HSE06 gives Fe substituting for Ru in NbRu2Al (Fm-3m) (1 in 16) a density of states within about 0.4 eV of the Fermi level of 0.023 states/eV per atom. r2SCAN+D3(BJ) gives an isolated sheet of rhombohedral scandium bromide (R-3, rhombohedral) (1 ML) an ionization energy of 7.6 eV. MACE-MPA-0 (machine-learned potential) predicts that Zn_{Pt} in L12 Pt3Ag (1 out of 24) has a substitution energy of -1.1 eV. r2SCAN predicts that monoclinic BaV3O8 (P2_1/m, monoclinic) has a largest spin moment on one atom of 0.703 μB.